| compound | case | functional | remark | result |
|---|---|---|---|---|
| Pt3Se4Te2 | nanosheet | DFT (LDA) | doubtful | electronic DOS in a window of about ±0.2 eV centered on the Fermi energy 0.248 states/eV per atom |
| niobium disulphide | nanosheet | LDA+SOC | - | electronic DOS in a window of about ±0.2 eV centered on the Fermi energy 0.850 states/eV per atom |
| tantalum(IV) sulfide | nanosheet, parallel-stacked bilayer, S on top of S | r²SCAN+rVV10 | - | electronic DOS in a window of about ±0.2 eV centered on the Fermi energy 0.513 states/eV per atom |
| HfSTe | nanosheet, bilayer, 180° twist, Te on top of Te | PBE+D3(BJ) | - | electronic DOS in a window of about ±0.2 eV centered on the Fermi energy 0.229 states/eV per atom; binding energy per unit area between the two layers 0.399 J/m2 |
| niobium diselenide | nanosheet | PBE+D3(BJ) | - | electronic DOS in a window of about ±0.2 eV centered on the Fermi energy 0.887 states/eV per atom |